Computed values

According to mBEEF, the (001) face of tetragonal TlKCl4 (space group No. 88) (slab thickness = 3.8 Å) has an ionization energy of 8.39 eV.